Formula, Case, Functional, Remark, Elastic strain energy [meV per atom]
copper, +1.6% biaxial strain in the (001) plane, r2SCAN meta-GGA, doubtful, 1.727